Crystal & Symmetry & System & Theory & Remark & Result \\
\hline
BiSbO3 & Pna21 & - & r2SCAN & - & CBM effective mass 0.54 mₑ \\
CaCsP & P4/nmm & +1% (001) biaxial strain & r2SCAN & - & ε$_{s}$ 11.9 \\
In4C3 & R-3m & - & MACE-MPA-0 (machine-learned potential) & - & atomic volume 17.3 Å³ per atom \\
PbLi$_{2}$ & Cmcm & - & HSE06 & - & compression modulus 29 GPa \\
NiCr$_{2}$ & Fd$\bar{3}$m & - & LDA (VWN) & - & computed band gap 0.00 eV \\
ordered Mo$_{0.5}$W$_{0.5}$Fe$_{3}$Si$_{2}$ & I4/mmm & - & PET-OMat-S (machine-learned potential) & - & compression modulus 244 GPa \\
InGa3AlSb5 & Imm2 & - & PBEsol & - & compression modulus 50 GPa \\
TiSiC2 & P-4m2 & +0.8% uniaxial strain along [100] & PBEsol & - & elastic strain energy 0.656 meV atom⁻¹; uniaxial stress σ (positive in tension) 2.289 GPa \\
CsRbLi4As2 & Pmm2 & - & rSCAN & - & CBM effective mass 0.25 mₑ \\
Rb2HfCl6 & R-3 & - & SG4 & - & orientationally averaged electronic relative permittivity ε$_{r}$,∞ 2.951; direction-averaged n(0) 1.718; Δn (n$_{e}$ − n$_{o}$) 0.000 \\
ZnAgCuSiSTe$_{3}$ & P1 & -1.6% (001) biaxial strain & PBEsol0 & doubtful: the k-points may have missed a band edge, or a crossing of bands & computed E$_{g}$^dir 1.779 eV \\
Al$_{6}$P$_{2}$AsSb$_{3}$ & P3m1 & -1.5% (11$\bar{2}$0) biaxial strain & PBEsol & - & elastic strain energy 4.553 meV atom⁻¹; mean in-plane normal stress in the tension-positive convention -1.936 GPa \\
antiperovskite Sc3InN & Pm-3m & -3% uniaxial strain along [111], other dimensions held & WC & - & DOS near E$_{F}$ (about ±0.2 eV) 0.459 states/eV per atom \\
BiNa$_{2}$Cs & Fm$\bar{3}$m & - & SOGGA & - & heat of formation -0.33 eV per atom \\
ordered BaZn$_{2}$Al$_{0.5}$Ga$_{0.5}$Sn & Amm2 & - & r²SCAN+D3(BJ) & - & atomic volume 23.4 Å³ per atom \\
Sc2TaNbGe2 & P-4m2 & - & PBEsol & doubtful: the cell is unstable against strain in DFT & second-order elastic constant C$_{11}$ 119.7 GPa; second-order elastic constant C$_{12}$ 174.3 GPa; second-order elastic constant C$_{13}$ 73.67 GPa; second-order elastic constant C$_{33}$ 248.8 GPa; second-order elastic constant C$_{44}$ 65.63 GPa \\